Formula & Symmetry & Theory & Energy separation ΔE to the next valence band [eV] \\
\hline
Ag3InTiS4 & P-43m & r2SCAN+rVV10 & 0.00 \\
Be$_2$NaCsF$_6$ & C2/c & r²SCAN & 0.09 \\
BiCaNaCl$_6$ & P-31c & r2SCAN+rVV10 & 0.00 \\
SrCs$_2$Br$_2$Cl$_2$ & I4/mmm & r2SCAN+rVV10 & 0.00 \\
AgBi5S8 & F-43m & r2SCAN+rVV10 & 0.07 \\
ScBaLiSe$_3$ & Cmcm & r²SCAN & 0.06 \\
Mg$_2$Cu$_3$SbO$_6$ & R-3c & r²SCAN & 0.00 \\
PZO & Cm & r²SCAN & 0.08 \\
CuSr$_2$LiP$_2$ & P-6m2 & r²SCAN & 0.00 \\
defect chalcopyrite mercury gallium telluride & - & r2SCAN+rVV10 & 0.00 \\
Bi$_2$OSF$_2$ & Pmc2$_1$ & r2SCAN+rVV10 & 0.01 \\
Al$_2$Mg$_3$N$_4$ & C2/c & r²SCAN & 0.17 \\